PBEsol on r2SCAN geometries gives Bi migration by the vacancy mechanism in TaN (P-6m2) (on Ta's site, paired with a vacancy of Ta, rich limits set by the pure elements or spontaneous vacancies, ignoring other compounds) (remark: the same calculation in r2SCAN missed its lab check; a structure wasn't relaxed in its final electronic state; diffusion in real samples may be far faster) an E_a for diffusion, equilibrium c_v, Ta-rich of 6.77 eV and an E_a for diffusion, equilibrium c_v, N-rich of 4.11 eV.
r2SCAN predicts that Nb diffusion by exchange with a vacancy in NiAl (nickel monoaluminide) (Pm-3m) (Al-site species + V_Al pair, chemical-potential range cut off by elemental precipitation or spontaneous vacancies, stability against other compounds not imposed) (remark: this method missed its lab check; an upper bound; diffusion in real samples may be far faster) has an E_a for diffusion, equilibrium c_v, Ni-rich of 2.75 eV and an E_a for diffusion, equilibrium c_v, Al-rich of 3.80 eV.
r2SCAN gives Os diffusion via vacancies in OsAl (Pm-3m) (self-diffusion, chemical potentials bounded by the elemental phases or spontaneous vacancy formation, competing compounds not considered) (remark: this method missed its lab check; an upper bound; diffusion in real samples may be far faster) an E_a for diffusion, equilibrium c_v, Os-rich of 4.29 eV and an E_a for diffusion, equilibrium c_v, Al-rich of 3.40 eV.